Computed values

Cl4I2TeTl2 (No. 87) by PET-OMat-S (machine-learned potential) => bulk modulus 8 GPa
VTa8 intermetallic (No. 139) by r²SCAN => bulk modulus 201 GPa
CdZn3Te4 (cadmium zinc telluride) (No. 121) by PET-OMat-S (machine-learned potential) => bulk modulus 41 GPa
ZrAu5Ag2 intermetallic (No. 139) by MACE-MPA-0 (machine-learned potential) => bulk modulus 109 GPa
GeP2 (Pa-3) by SevenNet-0 (machine-learned potential) => bulk modulus 75 GPa
AgNi3Cu2 (P-3m1) by GGA-PBEsol => bulk modulus 185 GPa
PuGa3 intermetallic (No. 221) by GGA-PBEsol => bulk modulus 88 GPa
Mo5Cr3 intermetallic (No. 65) by MACE-MPA-0 (machine-learned potential) => bulk modulus 320 GPa
CaInSbSe (No. 160) by GGA-PBEsol => bulk modulus 37 GPa
Ti2Nb2NiAl7 (Imm2) by PET-OMat-S (machine-learned potential) => bulk modulus 122 GPa
He (No. 225), pressurized to 4 GPa by r2SCAN+D3(BJ) => bulk modulus 17 GPa
Ag2Cu7 intermetallic (No. 71) by GGA-PBEsol => bulk modulus 149 GPa
CaLa2CoO6 (calcium lanthanum cobalt oxide) (No. 148) by MACE-MPA-0 (machine-learned potential) => bulk modulus 111 GPa
Zr2VNi4Si4 (Imm2) by MACE-MPA-0 (machine-learned potential) => bulk modulus 162 GPa
SrNi2Ga2 intermetallic (No. 129) by GGA-PBEsol => bulk modulus 88 GPa
O6SrTeW (No. 143) by PET-OMat-S (machine-learned potential) => bulk modulus 57 GPa
Nb2Cr3Fe intermetallic (No. 166) by MACE-MPA-0 (machine-learned potential) => bulk modulus 181 GPa
LaAuGa2Al4 intermetallic (No. 123) by r²SCAN => bulk modulus 90 GPa
Ti2Sn intermetallic (No. 194) by HSE => bulk modulus 129 GPa
RhNi3Al4 intermetallic (No. 123) by GGA-PBEsol => bulk modulus 181 GPa
9R-BaGeO3 by BLYP => bulk modulus 94 GPa
K2CuAuC4 (potassium copper gold carbide) (No. 123) by GGA-PBEsol => bulk modulus 39 GPa
TiTaMoCo (F-43m) by r²SCAN => bulk modulus 212 GPa
Al3AsBP3 (No. 156) by r²SCAN => bulk modulus 93 GPa
Hg2SnSiP4 (I-4) by r²SCAN => bulk modulus 74 GPa
ZnMg3S4 (P-43m) by WC => bulk modulus 26 GPa
ZrSn2S6 (zirconium tin sulfide) (No. 164) by rev-vdW-DF2 => bulk modulus 36 GPa
YIn3Ge4O14 (R-3m) by MACE-MPA-0 (machine-learned potential) => bulk modulus 188 GPa
AsITe (No. 156) by PET-MAD-S 1.6+D3(BJ) (machine-learned potential) => bulk modulus 23 GPa
LaPd6As (lanthanum palladium arsenide) (No. 123) by MACE-MPA-0 (machine-learned potential) => bulk modulus 131 GPa
TiPt2Al intermetallic (No. 123) by EAM (force field) (remark: doubtful: it relaxed to a cell whose proportions differ from the given one's by over 8%) => bulk modulus 180 GPa
TiW4 intermetallic (No. 87) by PET-OMat-S (machine-learned potential) => bulk modulus 249 GPa